We ran PBEsol on Al1 Cd1 Cu1 Sc1 (space group F4̄3m) and found that its density is 6.108 g/cm³, its mean distance to the nearest neighbour is 2.797 Å, its lattice constant a is 6.460 Å and its mean distance from the Cu site to its 8 nearest neighbours is 2.797 Å.
We ran PBE on Hf8 O13 (space group R3̄) and found that its density is 9.144 g/cm³, its mean distance to the nearest neighbour is 2.084 Å, its lattice constant a is 8.300 Å, its lattice constant c is 14.94 Å and its mean distance from the Hf site to its first shell of neighbours is 2.148 Å.
When Hg3 Mn4 Pd1 (space group Im3̄m) is calculated with LDA, the density is 12.54 g/cm³, the mean distance to the nearest neighbour is 2.712 Å, the lattice constant a is 6.263 Å and the mean distance from the Hg site to its 8 nearest neighbours is 2.712 Å.
We ran r2SCAN on SnHg2Zn2S5 (space group Imm2) and found that its density is 5.648 g/cm³, its mean distance to the nearest neighbour is 2.434 Å, its lattice constant a is 3.976 Å, its lattice constant b is 22.38 Å, its lattice constant c is 5.360 Å and its mean distance from the Sn site to its 4 nearest neighbours is 2.749 Å.